Computed values

crystal  symmetry  case  functional  remark  result  measured
h-Fe₃O₄  Cmcm, orthorhombic  -  derived from displacements and Berry phases for the dielectric response (r²SCAN+U)  -  average frequency ω_avg of the polar lattice vibrations 61 cm^-1  -
In₂CdGeAs₄  I4̄2m, tetragonal  -  r²SCAN+rVV10  -  κL along the highest-κ direction at 300 K (r2SCAN, BTE) 10.02 W/(m·K)  -
MoO₅P  P4/n, tetragonal  -  r²SCAN+U+rVV10  -  crystal density 4.32 g/cm3; energy above the lowest-energy combination of other phases -43 meV/atom  density = 4.06 g/cm³ (single crystal, directly measured density)
kesterite ZnCu₂GeS₄  I4̄, tetragonal  -  HSE06+D3  -  ΔEf -0.6 eV atom⁻¹  -
InMgF₅(203̄) surface  C2/c, monoclinic  -  r²SCAN  perhaps lowered by a distortion  surface energy γ 0.3 J/m²  -
In₂PtCa(010) surface  Cmcm, orthorhombic  -  r²SCAN+rVV10  -  work function 3.1 eV  -
Zr₄AsTe₅  C2/m, monoclinic  -  r²SCAN  -  crystal density 6.45 g/cm3; energy above the lowest-energy combination of other phases 27 meV/atom; atomization energy per atom 4.80 eV atom⁻¹; electronic DOS g(EF) 0.36 per eV per atom  -
Mg3BN3  P63cm  -  r²SCAN  -  incompressibility 108 GPa  -
Hg₂MgSe₂S  Cmc2₁, orthorhombic  -  AMSET without the carriers' screening of phonons (r²SCAN's bands fitted to HSE06's, with spin-orbit coupling)  -  polar optical phonon (POP) fraction of intrinsic hole scattering at 900 K 96 %; thermoelectric power factor (PF) anisotropy ratio, best/worst axis, with hole doping optimized for the best axis (AMSET, T = 900 K) 2.8; peak thermoelectric power factor (PF) for holes along the most favorable axis calculated with AMSET at 900 K 10.6 μW/(cm K²); σ (p = 10¹⁹ cm⁻³, 900 K, AMSET) 4 S/cm; μp from AMSET at 900 K and 10¹⁹ holes/cm³ 3 cm2/V·s  -
SrPdPb  Pnma  (210) surface  r²SCAN  -  surface energy γ 0.7 J/m²  -
CuPtBa₂  R3m, rhombohedral  -  optB86b-vdW  -  ΔEf -0.5 eV atom⁻¹  -
SnMgAsP(001) surface  I2₁2₁2₁, orthorhombic  -  r²SCAN  -  surface energy γ 0.8 J/m²  -
InSc₃Se₆  R3, rhombohedral  -  Boltzmann equation in r²SCAN  -  fraction of the phonon thermal conductivity carried by interband tunneling at 300 K (r2SCAN BTE) 12.00 %; max-to-min anisotropy ratio of the phonon thermal conductivity at 300 K from r²SCAN BTE calculations 1.30; lattice thermal conductivity along the least conductive direction at 300 K (BTE, r2SCAN) 1.69 W/(m·K); average phonon broadening relative to mode frequency at 300 K from the BTE with the r2SCAN functional 2.40 %; orientationally averaged κ_lat at 300 K from r2SCAN 1.86 W/(m·K)  -
InZn₃Sc₄  R3̄m, rhombohedral  -  r²SCAN  -  ΔEf -0.4 eV atom⁻¹  -
NbTi₅C₅  C2/m, monoclinic  -  r²SCAN  -  volume per atom 11 Å^3/atom  -
matlockite-type BiOI  -  -  G0W0@r²SCAN (with r²SCAN's spin-orbit coupling added)  -  calculated Eg^dir (G0W0+SOC) 2.36 eV; calculated difference between the direct and fundamental band gaps (G0W0+SOC) 0.05 eV  -
MoTaTe₄  Pmn2₁, orthorhombic  -  r²SCAN  -  volume per atom 27 Å^3/atom  -
CuGeAsSe  Pmn21  temperature: 300  r²SCAN  -  four-phonon scattering fraction for heat-carrying modes at 300 K from the Boltzmann transport equation with r2SCAN 12.3 %; cutoff MFP giving half of the total lattice thermal conductivity at 300 K by the BTE with the r2SCAN meta-GGA 174.0 nm  -
C49 HfSi2  Cmcm  -  time-dependent r²SCAN  -  TDDFT principal electron energy-loss peak position 19.3 eV  -
Ba3(BO3)As  P63/mmc  -  Boltzmann equation in r²SCAN+rVV10  -  fraction of the phonon thermal conductivity carried by interband tunneling at 300 K (r2SCAN BTE) 6.83 %; max-to-min anisotropy ratio of the phonon thermal conductivity at 300 K from r²SCAN BTE calculations 1.37; lattice thermal conductivity along the least conductive direction at 300 K (BTE, r2SCAN) 1.53 W/(m·K); average phonon broadening relative to mode frequency at 300 K from the BTE with the r2SCAN functional 3.15 %; isotropically averaged lattice contribution to the thermal conductivity at 300 K (vdW-corrected r2SCAN) 1.91 W/(m·K)  -
PdNiTe  P4/nmm, tetragonal  -  r²SCAN+rVV10  -  volume per atom 17 Å^3/atom  -
AlTiHf  P3̄m1, trigonal  -  r²SCAN, with independent particles  -  365 nm k value of the film 2.92; film RI at 365 nm 2.64  -
MoErO₄Br(010) surface  P1̄, triclinic  -  r²SCAN  -  surface energy γ 0.4 J/m²  -
BeHgS₂(102) surface  I4̄2d, tetragonal  -  r²SCAN  -  surface energy γ 0.4 J/m²  -
MnRhAs  P-62m  -  r²SCAN+DMFT at 600 K with a fixed double counting, paramagnetic, with an assumed rate for phonons  -  DMFT resistivity at 600 K 188 uOhm cm; paramagnetic-state thermoelectric power at 600 K from dynamical mean-field theory -8 uV/K  -
CaCoF6  R-3  -  r²SCAN+U  -  crystal density 3.37 g/cm3; energy above the lowest-energy combination of other phases -31 meV/atom  -
TlP₅  Pmc2₁, orthorhombic  -  r²SCAN  -  magnetization M 0.0 Bohr magnetons per atom  -
Ni₈Mo(110) surface  I4/mmm, tetragonal  -  r²SCAN  -  work function 4.8 eV  -
La11Mg9Co4  Cmmm  (100) surface  r²SCAN  perhaps lowered by a distortion  surface energy γ 0.8 J/m²  -
RhZn6  C2/c  -  r²SCAN  -  spectral width of the hyperbolic region 0.00 eV; chroma √(a*² + b*²) 2; CIELAB L* 78; CIELAB red–green component 1; colour coordinate b* -1; minimum plasma energy over polarizations 4.90 eV  -
MoPrN₂  Pnma, orthorhombic  -  r²SCAN  -  modulus of elasticity in shear 102 GPa; elastic modulus 248 GPa  -
Rh₃Mg₂Sc  P3̄m1, trigonal  -  r²SCAN  -  calculated bandgap energy 0.0 eV  -